First-principles data

1. bcc W: HSE06 density of states within about 0.2 eV of the Fermi level 0.300 states/eV per atom, mean Fermi velocity 9.961 10⁵ m/s
2. trigonal Ge<sub>5</sub>Si<sub>2</sub>C (P3m1), under uniaxial strain of -0.75% in the [11-20] direction: TASK density of states within about 0.2 eV of the Fermi level 0.053 states/eV per atom
3. orthorhombic ZnIrSr (Imma): r2SCAN density of states within about 0.2 eV of the Fermi level 0.604 states/eV per atom, Drude plasma energy (mean over directions) 3.336 eV, resistivity times mean free path, ρλ (mean over directions) 19.26 10⁻¹⁶ Ω m²
4. orthorhombic CuGe<sub>2</sub>As<sub>3</sub> (Imm2): r2SCAN density of states within about 0.2 eV of the Fermi level 0.090 states/eV per atom
5. orthorhombic Pd<sub>2</sub>W (Immm), +3% biaxial strain parallel to (001), zero out-of-plane strain: HSE06 density of states within about 0.2 eV of the Fermi level 0.443 states/eV per atom, mean Fermi velocity 6.494 10⁵ m/s, energy relative to the unstrained cell 48.05 meV/atom, mean in-plane stress, positive in tension 16.06 GPa
6. orthorhombic V<sub>4</sub>CN<sub>3</sub> (Cmm2): revTPSS density of states within about 0.2 eV of the Fermi level 0.583 states/eV per atom
7. rhombohedral Ta<sub>2</sub>CSe<sub>2</sub> (R-3m): rVV10 density of states within about 0.2 eV of the Fermi level 0.200 states/eV per atom, shear modulus (Hill average) 36.11 GPa, Young's modulus (Hill average) 91.84 GPa, elastic constant C11 241.1 GPa, elastic constant C12 50.48 GPa, elastic constant C13 22.86 GPa
8. monoclinic Ga<sub>2</sub>B<sub>2</sub>AsBi<sub>3</sub> (C2): PBEsol density of states within about 0.2 eV of the Fermi level 0.031 states/eV per atom